| Crystal | Symmetry | System | Method | ΔHf [eV atom⁻¹] |
|---|---|---|---|---|
| Nb3Sb2Te5 | I-43m | - | r2SCANh | -0.51 |
| Hf4Bi3Sb | P4mm | no spin | r2SCAN+rVV10 | -0.32 |
| ordered In₀.₂₅Al₀.₇₅P | P4̄3m | - | r2SCANh | -0.67 |
| As1 Ni1 O4 Rb1 | R3̄ | - | r2SCAN+U | -1.67 |
| Ba1 Mg2 P2 | P3̄m1 | - | hybrid DFT (HSE06) | -1.07 |
| As2 P1 Sr1 | C2/m | - | DFT (r2SCAN) | -0.74 |
| Sr16Ge7WO32 | P1 | - | r2SCANh | -2.73 |
| Cu1 P1 Sr1 | P6₃/mmc | - | DFT (r2SCAN) | -0.96 |